uncovered MgO(100) substrate, one impact of a neutral 25 eV Ar atom, incident along the normal, aimed at a point 0.1 Å from the middle of the widest gap between the top atoms, on a line that passes 1.40 Å from O at the top and 1.45 Å from Mg at the top, slab at 0 K; r2SCAN molecular dynamics (remark: the total energy wasn't well conserved; one trajectory, not a mean); peak recoil kinetic energy of any single Mg atom in the slab: 3.24 eV; peak recoil kinetic energy of any single O atom in the slab: 2.92 eV